First-principles data

formula; symmetry; system; functional; remark; result
CuAuSiTe3; Cc; temperature: 300; r²SCAN; -; "lattice contribution to the thermal conductivity at room temperature (directional average, single isotope per element, r2SCAN + BTE) 0.59 W/m·K; four-phonon scattering rate of heat-carrying phonons normalized to their total rate at room temperature (Boltzmann equation, r2SCAN functional) 24.6 %; phonon mean free path at 50% cumulative lattice thermal conductivity at room temperature (BTE, r2SCAN) 69.9 nm"
SrSnAs2; I-42d; -; HSE06+D3; -; net spin moment 0.00 μB/atom
Mg2GaAlO5; Ima2; -; r²SCAN; -; atomic volume 9.9 Å3/atom
cesium neptunate; No. 139; -; r2SCAN+U; -; K_0 45 GPa
Sm3Ni6Sb5; P-6; -; r²SCAN; -; "theoretical density 8.38 g/cm³; decomposition energy (negative if stable) 38 meV atom⁻¹; electronic DOS g(E_F) 0.57 per eV per atom"
Mg5Te4S; No. 119; -; r2SCAN+rVV10; -; "theoretical density 3.57 g/cm³; decomposition energy (negative if stable) 38 meV atom⁻¹; cohesive energy E_c 3.34 eV atom⁻¹"
(001)-oriented LaLuSc2O6 surface; No. 26; -; r²SCAN; -; surface formation energy 1.33 J m⁻²
Na6NiSi2; No. 164; -; r²SCAN; -; ΔH_f -0.11 eV atom⁻¹
BaSrMg2Zn2P4; No. 11; -; HSE; -; "highest Γ-point phonon frequency without LO–TO splitting (HSE06) 368 cm^-1; HSE06 integrated intensity of the strongest infrared band 891 km/mol per formula unit; summed intensity of all IR-active modes per unit volume with the HSE06 hybrid functional 22.38 km/mol per Å³; HSE06-calculated ratio of the strongest infrared line's strength to the summed strength of all lines 17 %"
(010)-oriented HfSnO4 surface; No. 65; -; r²SCAN; -; surface formation energy 1.22 J m⁻²
(331)-oriented half-Heusler HfCoBi surface; -; NSP calculation; r²SCAN; may be polar; surface formation energy 1.77 J m⁻²
KGa3Al2SnP6; R3m; -; Boltzmann equation in the hybrid HSE06; -; "relative coherence contribution to the lattice thermal conductivity at room temperature (BTE, HSE06) 0.93 %; ratio of the largest to the smallest principal lattice thermal conductivity at room temperature calculated with the HSE06 hybrid functional 7.3; κ_L along the lowest-κ_L direction (HSE06, 300 K) 1.97 W/m·K; mode-averaged phonon linewidth normalized by frequency at room temperature with the HSE06 hybrid functional 0.8 %; mean phonon thermal conductivity at room temperature from Boltzmann transport with the HSE06 hybrid functional 10.23 W/m·K"